Simulation summary

Within HSE06, Mg7PbS6Se2 (#156) (on the lattice of CdMg7S6Se2) is found to have a mean distance to the nearest neighbour of 2.458 Å and a mean distance from the Pb site to its 4 nearest neighbours of 2.789 Å.
ZnPbMg2S4 (#156) was studied in PBEsol, where its mean electron mass equals 0.69 m_e.